DFT results

r²SCAN gives Be-doped GaAlAs2 (P-4m2, 6.25% of Al sites substituted, 6.8×10²⁰ cm⁻³) (ordered alloy, periodic array of neutral dopants, at the undoped r2SCAN lattice, no spin-orbit coupling) (remark: the same calculation in HSE06 missed its lab check) a calculated dopant-induced band-gap change ΔE_g between host-derived band edges of -0.034 eV.
LAK on r2SCAN geometries gives Ge-doped BAs (F-43m, 5.7×10²⁰ cm⁻³, 1.56% of As sites substituted) (periodic array of neutral dopants, at the undoped r2SCAN lattice, no spin-orbit coupling) (remark: the same calculation in HSE06 missed its lab check) a calculated dopant-induced band-gap change ΔE_g between host-derived band edges of -0.056 eV.